monoclinic tantalum pentoxide (100) on hexagonal tungsten mononitride (0001) / r2SCAN+rVV10 (remark: an idealized interface; this method failed its lab check) / inverse interface capacitance with both electronic and lattice screening -0.4 m²/F / interface contribution to EOT (relaxed ions) -0.1 angstrom
platinum replacing titanium at the interface of TiC(111) with 4H-SiC(0001), 3.05×10¹⁴/cm² / DFT-HSE06 (remark: a lone dopant may differ; an idealized interface; the same calculation in r2SCAN failed its lab check on Si and Ge) / segregation energy E_seg from the TiC interior -2.08 eV / n-SBH shift relative to the undoped interface -0.47 eV
tantalum monoboride/silicon (111) stack / DFT-r2SCAN / areal energy density of the interface 1.86 J/m²
YZn/6H-SiC (000-1) stack / DFT-r2SCAN / areal energy density of the interface 1.52 J/m²
cubic beryllium selenide (110) on bixbyite gadolinium oxide (110) / r2SCAN+rVV10 / work of separation 1.96 J/m² / shortest film–substrate distance 1.52 angstrom / interface dipole potential 3.06 eV
B2 YbIn (110) on tetragonal zinc gallium selenide (100) / r2SCAN+rVV10 / shortest film–substrate distance 2.78 angstrom / interface dipole potential -1.47 eV
B3 aluminum antimonide (110)/pyrochlore-type lanthanum zirconate (110) interface / r2SCAN+rVV10 with HSE06 band edges / VBM of AlSb relative to La2Zr2O7 3.15 eV / CBM of AlSb relative to La2Zr2O7 -0.85 eV
hexagonal Nb4AlC3 (0001) on body-centered cubic niobium (110) / r2SCAN+rVV10 / work of separation 4.85 J/m² / shortest film–substrate distance 2.89 angstrom / ΔΦ (Nb4AlC3 relative to Nb) -0.12 eV
cubic cesium hydride (100) on orthorhombic copper antimony disulfide (001) / r2SCAN+rVV10 / work of separation 0.60 J/m² / shortest film–substrate distance 1.58 angstrom / interface dipole potential -1.74 eV
nickel diantimonide/germanium (111) stack / DFT-r2SCAN / areal energy density of the interface 0.79 J/m²
junction between InxAl1−xAs (x = 0.5) and InAs1−xPx (x = 0.625) on a (001) InP substrate / HSE06 with spin–orbit coupling / CBM of InAs0.375P0.625 relative to In0.5Al0.5As -0.403 eV / VBM of In0.5Al0.5As relative to InAs0.375P0.625 -0.071 eV / computed energy gap of In0.5Al0.5As 1.429 eV / computed energy gap of InAs0.375P0.625 0.956 eV
P63/mmc TiSe(10-10) on C2/m TiO(001) / r2SCAN+rVV10 / work of separation 1.28 J/m² / shortest film–substrate distance 2.02 angstrom / ΔΦ (TiSe relative to TiO) 1.12 eV
crystalline MoAlN2 on top of amorphous alumina, interfacial oxygen 2 nm⁻² / r2SCAN with HSE06 band edges (remark: a learned potential made the glass; doubtful) / hole Schottky barrier 4.167 eV
hexagonal SrAg5 (0001) on orthorhombic CaNb2O4 (010) / r2SCAN+rVV10 (remark: this method failed a lab check: work of separation) / work of separation 0.98 J/m²
Ia-3 Lu2O3(110) on Pm-3m NiAl(110) / r2SCAN+rVV10 (remark: an idealized interface; this method failed its lab check) / ion-clamped inverse interfacial capacitance C_i⁻¹ 0.5 m²/F / clamped-ion equivalent oxide thickness change ΔEOT 0.2 angstrom
chalcopyrite CuBS2 (110)/rhombohedral molybdenum disulfide (0001) interface / r2SCAN+rVV10 with HSE06 band edges / VBM of CuBS2 relative to MoS2 -0.36 eV / CBM of CuBS2 relative to MoS2 0.96 eV
rhombohedral CaSnF6 (01-12) on trigonal CaZn2P2 (10-11) / r2SCAN+rVV10 / work of separation 0.39 J/m² / shortest film–substrate distance 2.21 angstrom / interface dipole potential 0.27 eV
largely disordered AlZn on top of amorphous alumina, interfacial oxygen 2 nm⁻² / DFT-r2SCAN (remark: a learned potential made the glass) / Φ_m of the separated electrode 4.545 eV / work per unit area to separate the interface without relaxation 2.332 J/m²
arsenic (0001)/single-layer tin selenide contact / r2SCAN+rVV10 / energy per unit area to separate the interface into unrelaxed slabs 0.364 J/m² / interface distance d 3.123 angstrom / WF of the contact 4.533 eV / sheet-induced vacuum level shift -0.106 eV
Fd-3m La2Zr2O7(110) on Fm-3m CaF2(110) / r2SCAN+rVV10 / work of separation 1.10 J/m² / shortest film–substrate distance 2.25 angstrom / interface dipole potential 0.26 eV
cubic rubidium hexachlorostannate (111) with a rhombohedral molybdenum diboride (01-12) overlayer / r2SCAN+rVV10 with HSE06 band edges (remark: this method failed a lab check: a barrier's change between two metals on one substrate) / electron Schottky barrier 0.20 eV / hole Schottky barrier 3.57 eV
orthorhombic copper monotelluride (001) on monoclinic yttrium orthosilicate (11-1) / r2SCAN+rVV10 (remark: this method failed a lab check: work of separation) / work of separation 0.42 J/m²
R-3m Ti5Al2C3(0001) on P63mc PbI2(0001) [4H polytype] / r2SCAN+rVV10 with HSE06 band edges (remark: this method failed a lab check: a barrier's change between two metals on one substrate) / hole Schottky barrier 1.16 eV
Ni(001) on ZrO2(−111) (baddeleyite structure) / r2SCAN+rVV10 with HSE06 band edges / electron Schottky barrier 1.79 eV [observed: Ni on ZrO2: Schottky barrier for electrons 3.2 eV (ALD film on (100) Si, internal photoemission)]
crystalline Ti3MoC4 on top of amorphous zirconia / r2SCAN with HSE06 band edges (remark: a learned potential made the glass; doubtful) / hole Schottky barrier 3.605 eV
amorphous Sr0.6Ta0.4O1.6 on a single-layer molybdenum disulfide substrate / DFT-r2SCAN (remark: a learned potential made the glass; this method failed its lab check) / mass density of the insulator 5.596 g cm⁻³ / ε_∞ of the gate dielectric 3.178
tetragonal AlInAs2 (100) [zincblende (110)]/monoclinic lanthanum oxyorthosilicate (10-1) interface / r2SCAN+rVV10 with HSE06 band edges / VBM of AlInAs2 relative to La2SiO5 3.23 eV / CBM of AlInAs2 relative to La2SiO5 -1.61 eV
O replacing As or P at the interface of In0.5Ga0.5P grown on GaAs(001), 1.56×10¹⁴/cm² / DFT-HSE06 / segregation energy E_seg from the GaAs interior -0.50 eV / segregation energy E_seg from the In0.5Ga0.5P interior -0.02 eV / ΔE for solute transfer (bulk GaAs → bulk In0.5Ga0.5P) -0.48 eV
P-4m2 InGaP2(112) [zincblende (110)] on F-43m AlAs(110) / r2SCAN+rVV10 with dielectric-dependent hybrid r2SCAN band edges (remark: not checked against measurements) / VBM of InGaP2 relative to AlAs 0.27 eV / CBM of InGaP2 relative to AlAs -0.07 eV
B1 magnesium oxide (100) with a FeB-type titanium monoboride (001) overlayer / r2SCAN+rVV10 with HSE06 band edges (remark: this method failed a lab check: a barrier's change between two metals on one substrate) / electron Schottky barrier 2.53 eV / hole Schottky barrier 4.17 eV
P21/m MoTe2(001) on I4/m Ti5Te4(110) / r2SCAN+rVV10 / work of separation 0.39 J/m² / shortest film–substrate distance 3.07 angstrom / ΔΦ (MoTe2 relative to Ti5Te4) 0.87 eV
largely disordered Tl on amorphous ZrO2 with 7 O/nm² between them / DFT-r2SCAN (remark: a learned potential made the glass; this method failed its lab check) / effective work function 5.066 eV